First-principles data

When the (001) surface of β-Sn (space group I41/amd) (11.1 Å film) is calculated with r2SCAN+rVV10, the vacuum work function is 4.23 eV. As measured, Sn (white tin, I41/amd) has a work function of 4.4 eV.

When the (100) surface of NbRuAl2 (space group I-4m2) (3.9 Å film) is calculated with rSCAN, the vacuum work function is 4.01 eV.

We ran DFT-PBEsol on the (001) surface of MnP-type PdGe (space group Pnma) (9.3 Å film) and found that its vacuum work function is 4.59 eV.

When a (100) slab of orthorhombic Nb₂AsP (space group Imm2) (6.8 Å thick film) is calculated with WC, the vacuum work function is 4.36 eV.

When a film with its surfaces parallel to the (100) planes of NiCoFe (film thickness ca. 12 Å, {0001} surface in the underlying hexagonal setting, Pt substitution at the outermost Co positions) is calculated with DFT-r2SCAN (remark: doubtful), the vacuum work function is 5.08 eV.

When a nanosheet of hexagonal BAs (space group P6₃/mmc) (N = 5 layers) is calculated with rev-vdW-DF2 (remark: doubtful), the vacuum work function is 5.16 eV.

We ran DFT-PBEsol on a (110) slab of β1-ZnNi (9.4 Å thick film) and found that its vacuum work function is 4.57 eV.

We ran DFT-PBEsol on sulfur-site chlorine in a sheet of MoSSe (in-plane biaxial strain ε = +1%, substitution fraction 1/12) (remark: doubtful) and found that its vacuum work function is 3.72 eV.

We ran DFT (LDA) on a sheet of NbMoSe4 (space group Cm) (2 layers) and found that its vacuum work function is 5.81 eV.

We ran optB88-vdW on the (110) surface of rock-salt YSb (space group Fm-3m) (10.8 Å film) and found that its vacuum work function is 3.90 eV.

We ran DFT-PBEsol on a nanosheet of CdI2-type FeI₂ (1L) and found that its vacuum work function is 4.82 eV.

We ran DFT (LDA) on a nanosheet of tetragonal Ga₂SbAs (space group P4mm) (1L) (remark: doubtful) and found that its vacuum work function is 4.89 eV.

When a (101) slab of tetragonal NiMo (space group P4/mmm) (8.6 Å thick film) is calculated with vdW-DF-cx, the vacuum work function is 4.72 eV.

We ran DFT-PBEsol on a (112̄0) slab of hexagonal Al₂La₂I (space group P6₃/mmc) (8.7 Å thick film) and found that its vacuum work function is 3.35 eV.

When tin-site indium in a sheet of SnAsSe₃ (substitution level 1/6) is calculated with DFT-PBEsol, the vacuum work function is 4.74 eV.

When a (112̄0) slab of rhombohedral CoNiO₂ (space group R3̄m) (8.3 Å thick film) is calculated with DFT-PBE, the vacuum work function is 4.34 eV.